Computed values

Compound	Case	Functional	Remark	log10 k (k in s⁻¹) at 200 °C	log10 k (k in s⁻¹) at 300 °C	log10 k (k in s⁻¹) at 400 °C
penetration of atomic hydrogen into the aluminum-terminated (100) surface of NiAl	H areal density 1.5 × 10¹⁴ cm⁻², depth 0–2.15 Å → 2.15–4.3 Å, lowest-energy subsurface site in each range, w/o tunneling	BEEF-vdW + harmonic transition-state theory on rescaled rev-vdW-DF2 geometries and vibrations	not checked against measurements	8.8	9.5	10.1